In the lab, AlSb (phase not stated) shows a smallest direct gap of 2.3 eV (0 K, at zone centre). We ran HSE06@PBE on wurtzite aluminum antimonide and found that its computed smallest direct gap is 1.508 eV.
When diamond-cubic germanium is calculated with PBEsol0, the computed smallest direct gap is 1.389 eV.
When NaTlZn2F6 [Pmm2] (at 7.5 GPa) is calculated with HSE06@PBE, the computed smallest direct gap is 5.599 eV.
We ran PW91 on the indium gallium nitride InGa<sub>2</sub>N<sub>3</sub> [I-4m2] and found that its computed smallest direct gap is 0.712 eV.
Experimentally, GaAs (F-43m) has a band gap of 1.4 eV (cubic, 298 K). We ran GLLB-SC on zinc-blende gallium(III) arsenide [F-43m] and found that its computed smallest direct gap is 1.011 eV.
We ran GW (G₀W₀@PBE) on Cd<sub>2</sub>SSe [P-4m2] and found that its computed smallest direct gap is 1.559 eV.
When Sn3Ge3Si6N16 [P1] is calculated with HSE06@PBE, the computed smallest direct gap is 4.087 eV.
When the yttrium scandium indium nitride YSc<sub>6</sub>InN<sub>8</sub> [Cmmm] ((001) plane strained biaxially by +4.5%, remaining dimensions unchanged) is calculated with DFT (r2SCAN), the computed smallest direct gap is 0.784 eV.
We ran hybrid DFT (HSE06) on the Ba-Ca-Bi compound BaCa<sub>2</sub>Bi<sub>2</sub> [Cmc2<sub>1</sub>] (remark: doubtful: the step to a band edge, which was taken from another method's bands, may not hold here) and found that its computed smallest direct gap is 0.324 eV.
We ran hybrid DFT (HSE06) on C40 tungsten disilicide ((11-20) plane strained biaxially by +1%) and found that its computed smallest direct gap is 1.086 eV.
When the Zr-Co-Bi compound ZrCoBi [F-43m] is calculated with GW (G₀W₀@PBEsol), the computed smallest direct gap is 1.702 eV.
Experiment gives unstrained TiO2 (anatase, I41/amd) a smallest direct gap of 3.5 eV. When titania (TiO<sub>2</sub>) [P6<sub>4</sub>22] ((0001) plane strained biaxially by -3%) is calculated with hybrid DFT (HSE06), the computed smallest direct gap is 5.196 eV.
When the lanthanum yttrium aluminum oxide LaYAl<sub>2</sub>O<sub>6</sub> [Fm-3m] is calculated with HSE06@PBE, the computed smallest direct gap is 4.893 eV.
When the hafnium zirconium tin sulfide HfZrSn<sub>2</sub>S<sub>8</sub> [Pm] ((001) plane strained biaxially by -1%) is calculated with HSE06+D3(BJ)-ATM, the computed smallest direct gap is 1.963 eV.
When the indium gallium sulfide InGa<sub>3</sub>S<sub>4</sub> [P3m1] is calculated with PBE+D4, the computed smallest direct gap is 1.278 eV.
When Ba<sub>2</sub>Cd<sub>2</sub>BiAsF<sub>2</sub> [P4mm] ((001) plane strained biaxially by +1%) is calculated with HSE06@PBE, the computed smallest direct gap is 0.966 eV.
Measurements on unstrained In2S3 (β, I41/amd) find a smallest direct gap of 2.03 eV (300 K, optical). We ran HSE06@PBE on indium(III) sulfide (In<sub>2</sub>S<sub>3</sub>) [R-3m] ((0001) plane strained biaxially by -0.75%) and found that its computed smallest direct gap is 1.708 eV.
When InAlPAs [R3m] (+1% biaxial strain in the (10-10) plane) is calculated with HSE06@PBE, the computed smallest direct gap is 1.325 eV.
When the lanthanum yttrium lutetium oxide La<sub>2</sub>Y<sub>2</sub>Lu<sub>2</sub>O<sub>9</sub> [P3m1] is calculated with HSEsol, the computed smallest direct gap is 5.246 eV.
When Cd<sub>4</sub>Se<sub>2</sub>STe [Pmm2] (-3% uniaxial deformation along [100]) is calculated with r²SCAN+D3(BJ), the computed smallest direct gap is 0.663 eV.
We ran PW91 on the strontium lead fluoride Sr<sub>3</sub>PbF<sub>8</sub> [Cmmm] and found that its computed smallest direct gap is 5.302 eV.
We ran HSE06@PBE on Mg4InNbO8 [I-4] and found that its computed smallest direct gap is 4.254 eV.
When the yttrium scandium tantalum oxide YScTa<sub>2</sub>O<sub>8</sub> [P2] ((010) plane strained biaxially by +1.5%) is calculated with DFT-PBEsol, the computed smallest direct gap is 4.069 eV.
When Ga<sub>4</sub>Se<sub>3</sub>S [P3m1] is calculated with WC, the computed smallest direct gap is 0.820 eV.